First-principles data

MgO (magnesium oxide), nitrogen-on-oxygen substitution (N_{O}), charge +2, spin 1/2, about C2v symmetry, nucleus: O with 6 Mg at 2.10 to 2.16 Å, 2.72 Å from the atom with the most spin, mean of 4 alike / DD-PBE0 on HSE06 geometries (remark: this charge is never the stable one) / Fermi contact hyperfine coupling a_iso of ¹⁷O -3.25 MHz / ¹⁷O axial hyperfine parameter b with A∥ = a + 2b -3.93 MHz / spin-up minus spin-down electron count in the atom's Voronoi cell 0.020 electrons